DFT results

ωB97X-D3(BJ) run on the gas-phase reaction Hf(CH3)2Cp2 + cyclo[OSiH2OSiH2OSiH2] → Hf(OSiH2OSiH2OSiH2CH3)(CH3)Cp2, second reactant: a molecular model of a siloxane ring of three Si; surface modeled: silica finished: length of the reacting Hf–C bond in the first reactant = 2.25 angstrom, Mayer bond order (MBO) of the reactive Hf–C bond in the first reactant = 1.07, Hirshfeld charge q_Hf in reactant 1 = 0.53 e, second reactant's reacting Si–O bond length = 1.64 angstrom, Mayer bond index for the Si-O bond that reacts in the second reactant = 1.11, Hirshfeld atomic charge of Si at the reaction center in reactant 2 = 0.51 e
PBEsol ΔSCF on r2SCAN+rVV10 geometries run on bare Ir(111) surface, N atom (in C6H18N3Sn; bonded to 2 C and Sn) of reacted Sn(NMe2)4 (split into C6H18N3Sn (on Ir) and C2H6N (on Ir)), at a coverage of 0.98/nm² (remark: not checked against measurements; other products may be lower; the hole is probably overscreened in this small cell; a charge-transfer final state, so the main line may lie higher) finished: N 1s binding energy shift with respect to N bound to 2 C and one Sn in gas-phase TDMASn after adding the work function of the adsorbate-free surface = 0.28 eV
rev-vdW-DF2 run on Al(CH3)3Cl* dissociation to Al(CH3)3* + Cl* on the NiAl(110) surface exposing both Al and Ni (remark: this method puts whole depositions too far uphill) finished: reaction energy for separately adsorbed reactants and products = -0.24 eV
r2SCAN+rVV10 run on perovskite polymorph of SrTiO3, monoclinic Cc film, (110) orientation, biaxial strain of +2% (remark: not checked against measurements) finished: normalised weight w_O at the valence band edge = 0.98, CBM Ti fraction = 0.92, CBM O fraction = 0.05
harmonic transition-state theory on r2SCAN+rVV10//rev-vdW-DF2 run on the reaction CH3C(O)O* + O* → CH2C(O)O* + OH* on Rh(111) (remark: the same calculation in rev-vdW-DF2 missed its lab check on barriers; the slab's lower magnetic state isn't used) finished: log10 of the forward rate constant in s⁻¹ at 200 °C, per site at unit coverages = -6.2, log10 of the forward rate constant in s⁻¹ at 300 °C, per site at unit coverages = -3.0, log10 of the forward rate constant in s⁻¹ at 400 °C, per site at unit coverages = -0.8, log10 of the backward rate constant in site⁻¹ s⁻¹ at 300 °C and unit coverages = 2.0
RPBE run on MgCu4In (F-43m, #216) (remark: not checked against measurements) finished: S_F, summed over both spins = 35.2 Å⁻², v_F (Fermi-surface average) = 8.13 ×10⁵ m/s, N(E_F) = 0.472 states/(eV atom)
r2SCAN+rVV10 run on Si(110) with H termination away from the reaction site, reaction Br* + H* → HBr(g) (recombinative desorption) at two bonded surface atoms (Si-Br and Si-H), surface cell area 1.25 nm² (remark: the saddle may be that of another motion) finished: zero-point energy correction to the activation energy = -0.08 eV
ωB97M-V//ωB97X-D3(BJ) run on ionizing collision of an electron with a free IrH(CO)4 molecule producing Ir(CO)4 + H⁺ + 2e (remark: not checked against measurements) finished: thermochemical threshold at 0 K = 16.67 eV
LAK on r2SCAN geometries run on amorphous GaZnO_x (Ga/Zn = 1/1), Ga atom (bonded to 4 O; 3.85 Å from the defect) at an O vacancy (charge 0; the missing O was bonded to 3 Ga; nearest metals Ga at 1.5 Å, Ga at 1.7 Å, Ga at 2.7 Å, Zn at 3.1 Å and Zn at 3.2 Å) (remark: such values missed their lab check; a learned potential made the glass; the sign means little, as η is near 1) finished: NQCC C_Q for Ga-71 = 15.1 MHz
r2SCAN ΔSCF on r2SCAN+rVV10 geometries run on (101) surface of α-cristobalite SiO2 with a single-silanol density of 4.9 nm⁻², N atom (in C7H12NZr; bonded to 2 C and Zr) of the adsorbed product of the step O-Zr(C5H5)(NMe2)2* → O-ZrH(C5H5)(NMe2)* + MeN=CH2 (earlier: ZrCp(NMe2)3 binds at O-H and loses NMe2 as HNMe2), at a coverage of 0.61/nm² (remark: its lab check passed, but had no case like this; the product may have lower forms) finished: BE(N 1s) relative to E_vac of the surface prior to adsorption (single-line experimental calibration) = 403.61 eV
DLPNO-CCSD(T)/CBS//B3LYP-D4 plus ωB97M-V/SMD solvation run on breaking of the Si-Ge bond in a cluster model of SiGe, SiH2(GeH3)-GeH3, on reaction with HF in the aqueous phase, associative pathway, 3 additional explicit waters, etchant concentration 1 mol/L (remark: this method missed its lab check; the change with temperature is unreliable; ωB97M-V's barriers for Ge and SiGe are far above those from measured etch rates) finished: log10 of the Eyring rate constant per bond (s⁻¹) at 80 °C and 1 M etchant = -3.8
HSE06 ΔSCF on r2SCAN geometries run on low-density non-crystalline InGaZnO4 (mass density 5.24 g/cm³), O atom (of a hydroxyl; neighbours Zn at 2.03 Å (which has 4 O), Zn at 2.08 Å (4 O), Zn at 2.10 Å (4 O); H at 0.966 Å; 0.97 Å from the defect) at interstitial H (charge +1; as a hydroxyl; nearest metals Zn at 2.7 Å, Zn at 2.7 Å, Zn at 2.7 Å, Zn at 3.5 Å and In at 3.8 Å) (remark: a learned potential made the glass; without the cell's charged background, about 0.2 eV higher per unit of positive charge) finished: O 1s core-level binding energy shift relative to the O average in the defect-free film = 1.89 eV
PBE0-D3(BJ) on r2SCAN+rVV10 geometries run on Si52N56H16 supercell representing Si-rich amorphous SiN:H with 13 at% H, reaction Si-N + NH3 → Si-NH2 + H-N of one molecule with one Si-N bond, for cleavage of one 1.78 Å bond selected for a low saddle-point energy, between the attacked Si (bonded to 3 N, 1 Si) and the leaving N (bonded to 3 Si, at 103° and 113° to the bond) (remark: not checked against measurements; the glass is a bond-switching model) finished: relative energy ΔE of the reactant complex (free gas + empty glass = 0) = -0.99 eV
harmonic transition-state theory on rev-vdW-DF2 run on reaction C2H4* → 2 CH2* on Si-terminated C49-TiSi2(021) (axes a < c < b) (remark: this method missed its lab check on barriers) finished: log10 k_f(200 °C) in s⁻¹ = 5.4, log10 k_f(300 °C) in s⁻¹ = 6.7, log10 k_f(400 °C) in s⁻¹ = 7.7, log10 of the backward rate constant in site⁻¹ s⁻¹ at 300 °C and unit coverages = 5.8, log10 γ at 300 °C, γ = reaction probability per gas-surface collision = -0.4
HSE06 run on 3C-GaP, P vacancy adjacent to a Ga vacancy (VP–VGa), charge +2, spin 1, about Cs symmetry, nucleus: P with 4 Ga at 2.36 to 2.37 Å, 7.63 Å from the atom with the most spin, mean of 2 alike finished: ∫(ρ↑ − ρ↓) dV over the atom's Voronoi cell = 0.033 electrons, s-orbital spin population in the atom's PAW sphere = 0.002 electrons, spin-up minus spin-down p occupation in the atom's PAW sphere = 0.019 electrons
optB88-vdW//rev-vdW-DF2 run on adsorbed Rh(CH2CHCH2)(CH2CHCH) on the Si-terminated (011) surface of MnP-type RhSi (axis convention b < a < c) (remark: the same calculation in rev-vdW-DF2 missed its lab check; some starts fell apart, so it may be short-lived) finished: E_f [reference phases: Rh(s), CH4(g), H2(g)] = 4.86 eV
CCSD(T)//PBE0-D3(BJ) run on gas-phase reaction BiH2(OEt) → BiH2 + OEt (remark: not checked against measurements) finished: enthalpy of bond dissociation at 298 K = 236.7 kJ mol⁻¹
r2SCAN+rVV10 run on Ruddlesden-Popper-type Sr2TiO4, (001)-oriented film under +0.5% biaxial strain, space group I4/mmm (remark: not checked against measurements) finished: ΔE_strain relative to the unstrained structure = 4.3 meV per formula unit, mean of the two in-plane principal stresses (tension taken as positive) = 1.4 GPa
ωB97M-V//PBE0-D3(BJ) run on the gas-phase reaction RhH(PF3)4 → Rh(PF3)4 + H (remark: not checked against measurements) finished: 298 K enthalpy of reaction = 321.2 kJ mol⁻¹
r2SCAN molecular dynamics run on Si3N4, recoiling N atom, β-Si3N4 structure, off the threefold axes, bonded to 3 Si, 182-atom cell at 0 K, kicked along [-0.03 -0.1 0.13 1], 60° from pointing at a bonded neighbour, on a line that passes 0.3 Å from the Si atom 3.4 Å ahead finished: peak kinetic energy of the most energetic secondary recoil for a primary recoil of 35.7 eV = 12.2 eV, peak kinetic energy of the most energetic secondary recoil for a primary recoil of 42.8 eV = 17.4 eV, peak kinetic energy of the most energetic secondary recoil for a primary recoil of 51.4 eV = 23.6 eV, peak kinetic energy of the most energetic secondary recoil for a primary recoil of 56.3 eV = 27.3 eV, peak kinetic energy of the most energetic secondary recoil for a primary recoil of 61.6 eV = 31.1 eV
r2SCAN+rVV10//PBE0-D3(BJ) run on gas-phase reaction Si(CH3)3(N(C(CH3)(NCH3))(CH3)) → HMe-amd + Si(CH2)(CH3)2, HMe-amd: N,N'-dimethylacetamidine (remark: the same calculation in ωB97M-V missed its lab check on main-group barriers; the saddle lies below the separated products) finished: ΔH‡ at 298 K for one step = 258.0 kJ mol⁻¹
CCSD(T)//ωB97X-D3(BJ) run on Rh(CO)3 + F channel of gas-phase RhF(CO)3 dissociation (remark: not checked against measurements) finished: dissociation energy at 0 K = 4.37 eV
r2SCAN run on zinc-blende GaAs (F-43m, #216), F on the As site (FAs), charge state +2 finished: average Bader charge of 2 As atoms 4.1 Å from the defect center = -0.65 e, Bader atomic charge at a single Ga site (distance to defect centre: 4.6 Å) = 0.68 e, average Bader charge of 2 As atoms 4.7 Å from the defect center = -0.65 e
r2SCAN-D4//ωB97X-D3(BJ) run on the reactant complex of the gas-phase oxygen transfer Ir(acac) + N2O → IrO(acac) + N2, singlet; acac: acetylacetonate (remark: not checked against measurements; strong spin-orbit coupling is left out) finished: ΔH(298 K) relative to separated reactants = -162.5 kJ mol⁻¹
optB88-vdW//rev-vdW-DF2 run on SiBr* → Br* + Si* on the Si-terminated (10-12) surface of TaSi2 (remark: the same calculation in rev-vdW-DF2 missed its lab check; the saddle has no imaginary mode on a rigid slab; an earlier saddle may be higher) finished: activation energy from the adsorbed reactant = 0.54 eV
HSE06 (relaxed in HSE06) run on an O vacancy in amorphous In-Ga oxide (In:Ga = 1:5) (remark: a learned potential made the glass; not checked against measurements) finished: σ_Em,LR over samples, from the deepest site, q = +2 = 0.24 eV
r2SCAN+rVV10 run on perovskite-type SrTiO3 in which zirconium replaces 3 of the titanium atoms in 8 formula units, one SQS realization, zero-stress geometry, s.g. P1, a ≤ b ≤ c in pseudocubic notation (remark: not checked against measurements) finished: lattice constant a = 3.972 angstrom, length of lattice vector b = 3.973 angstrom, unit-cell dimension c = 3.995 angstrom, volume per formula unit = 63.03 Å³, mean angle subtended at a shared anion by adjacent octahedral cations = 164.4 degrees, largest absolute difference between a cell angle and 90° = 0.1 degrees
r2SCAN-D4//ωB97X-D3(BJ) run on gas-phase dissociative ionization e⁻ + SiF3(StBu) → SiF2(StBu)⁺ + F + 2 e⁻ (remark: not checked against measurements) finished: thermochemical threshold at 0 K = 13.91 eV
r2SCAN-D4//ωB97X-D3(BJ) run on gaseous HfCl(OH)2, name: chlorodihydroxohafnium (remark: not checked against measurements) finished: VIE = 7.24 eV, adiabatic ionization potential = 6.92 eV, EA_vert = 0.44 eV, AEA = 0.62 eV, vertical electron detachment energy of the anion = 1.11 eV
r2SCAN+rVV10 on r2SCAN geometries run on interstitial Cu in amorphous HfO2, defect charge 0, energetically preferred site of each cell, arithmetic mean over cells (remark: not checked against measurements; a learned potential made the glass; charge or spin leaves the guest in some cells; the glass settled further in some cells) finished: dissolution energy relative to bulk Cu = 2.31 eV, solution energy with a gas-phase Cu atom as reference = -1.82 eV
rev-vdW-DF2 run on the reaction OSiO* → SiO* + O* on Al-terminated RuAl(100) (remark: not checked against measurements) finished: reaction energy for separately adsorbed reactants and products = 0.91 eV
r2SCAN-D4//ωB97X-D3(BJ) run on ionizing collision of an electron with a free SiH2Cl2 molecule producing SiHCl2 + H⁺ + 2e (remark: not checked against measurements) finished: thermochemical threshold at 0 K = 17.28 eV